Simulation summary

When Hg3 Pb1 Te4 (P-43m) is calculated with PBEsol+D3(BJ), the calculated electronic band gap is 0.00 eV.